Calculated properties

r2SCAN gives an O atom (bonded to 2 Ga and 1 Zn; 2.94 Å from the defect) at interstitial H (charge +1; as a hydroxyl; nearest metals In at 2.4 Å, In at 2.6 Å, Ga at 2.9 Å, In at 3.0 Å and Ga at 3.1 Å) in amorphous InGaZnO4 (remark: not checked against measurements; a learned potential made the glass; without the cell's charged background, about 0.2 eV higher per unit of positive charge; with the core hole its sign may differ) an initial-state chemical shift of the O 1s binding energy from its mean in the defect-free film of 0.51 eV and a defect-induced initial-state shift in the O 1s binding energy of the same atom of 0.07 eV.
ωB97M-V//r2SCAN+rVV10 with a CCSD(T) cluster correction predicts that the etch step (*O)Si(CH3)3 + H2O(g) → (*O)Si(CH3)2(OH) + CH4(g) (H2O replacing CH3) on TMS-capped α-cristobalite SiO2(101) (2.4 OTMS/nm², 2.4 OH/nm²) (in-plane supercell area: 1.63 nm2) (remark: r2SCAN+rVV10 missed its lab check on barriers) has an activation barrier relative to the adsorbed state of 2.50 eV, a transition-state energy relative to the separated reactants of 1.74 eV and a reverse barrier from the adsorbed products of 3.30 eV.
r2SCAN gives N(i) in baddeleyite-type HfO2 (defect charge of +3) a Bader atomic charge at a single O site (distance to defect centre: 2.9 Å) of -1.34 e, a Bader atomic charge at a single Hf site (distance to defect centre: 2.9 Å) of 2.64 e, a Bader atomic charge at a single Hf site (distance to defect centre: 3.0 Å) of 2.62 e, an average Bader charge of 2 O atoms 3.1 Å from the defect center of -1.33 e, a Bader atomic charge at a single O site (distance to defect centre: 3.2 Å) of -1.34 e and an average Bader charge of 2 Hf atoms 3.3 Å from the defect center of 2.65 e.
optB88-vdW//rev-vdW-DF2 gives SiHN(C(CH3)(NCH(CH3)2))(CH(CH3)2)* → iPr-amd* + SiH* on Cu(111) (iPr-amd: N,N'-diisopropylacetamidinate) (remark: not checked against measurements) a reaction energy E_rxn, non-interacting separate adsorbates of 0.32 eV.
r2SCAN on r2SCAN+rVV10 geometries predicts that reacted CoCp(CO)2 (split into C6H5CoO (on Ir) and CO (on Ir)) on Ir(111) with one fcc-bound O atom per four top-layer Ir atoms (2×2 periodicity) (coverage = 0.98/nm2) (remark: other products may be lower) has a work function of the adsorbate-covered surface of 4.69 eV.
harmonic transition-state theory on rev-vdW-DF2 gives the dissociation of adsorbed AlH3 into adsorbed AlH2 and H on the Al/Rh-terminated RhAl(110) surface (remark: this method missed its lab check on barriers) a log10(k_f/s⁻¹) at 200 °C of 12.9, a log10(k_f/s⁻¹) at 300 °C of 12.9, a log10(k_f/s⁻¹) at 400 °C of 13.0, a lg(k_rev/s⁻¹) at 300 °C, site-normalised, unit coverages of 12.2 and a log10 of the reaction probability per incident gas molecule at 300 °C of 0.0.
rev-vdW-DF2 gives R-stacked bilayer BN switching from Ab Bc to Ab Ca stacking by interlayer sliding (biaxial strain of +2%, stacking sequence read from the bottom up, capital letters denote anions) (remark: not checked against measurements; sensitive to the choice of valence shells) a shear domain wall energy γ_DW from the Frenkel-Kontorova model of 0.711 eV/nm, a tensile domain wall energy (Frenkel-Kontorova model) of 1.102 eV/nm and a Frenkel–Kontorova soliton width for a tensile wall of 10.38 nm.
RPBE//rev-vdW-DF2 predicts that the dissociation of adsorbed CH2CHCH into adsorbed CHCHCH and H on the Al/Ni-terminated NiAl(110) surface (remark: not checked against measurements) has a reaction energy E_rxn, non-interacting separate adsorbates of 0.17 eV.
r2SCAN+rVV10 gives the reaction C2H2(g) → C2H2* (addition to dangling bonds; one C atom bonds to the bare site) at a bare C atom on otherwise H-covered 4H-SiC(000-1) (a neighbouring C bears H, 0.98 nm² cell) a length of the newly formed C-C bond in the product of 1.51 angstrom.
PBE0-D3(BJ)/SMD//B3LYP-D4 gives Ge–S bond oxidation in GeH2(OH)-SGeH3 (GeS2 cluster model) by aqueous Br2 (reactants plus 3 explicit H2O, etchant conc. 1 M, multistep oxidative route) (remark: this method missed its lab check; the vibrations don't confirm a saddle; B3LYP-D4 and ωB97M-V disagree, so the saddle may be misplaced) a maximum Gibbs energy rise from the reactants or any minimum to a later transition state at 25 °C of 26.5 kJ/mol and a log₁₀(k_TST/s⁻¹) per bond (25 °C, [etchant] = 1 M) of 8.1.
PBE0-D3(BJ) predicts that gaseous BH2Me has a total dipole moment of 0.70 D, a highest occupied molecular orbital (HOMO) energy of -8.99 eV, a calculated E_LUMO − E_HOMO of 7.75 eV, a ZPE correction to the electronic energy of 145.9 kJ/mol, a standard-state entropy at 298 K of 247 J/(mol K) and a harmonic wavenumber of the strongest infrared band of 2642 1/cm.
HSE06-D3(BJ)//r2SCAN+rVV10 predicts that the reaction SiH2Cl* → SiH2* + Cl* (decomposition of an adsorbed fragment; the group's Cl moves to a surface Si atom that is three or more bonds from its site, and its Si atom bonds to a surface Si atom that is two bonds from its site) at the two atoms of one dimer (Si-SiH2Cl and Si-Cl) on otherwise adsorbate-free Si(001)-2×1 at −1.5% in-plane strain (2.29 nm² simulation cell) (remark: r2SCAN+rVV10 missed its lab check on barriers; a state with two lone dangling bonds may have a lower, spin-polarized form) has a forward activation energy of 0.56 eV and a reverse activation barrier E_a(rev) of 1.10 eV.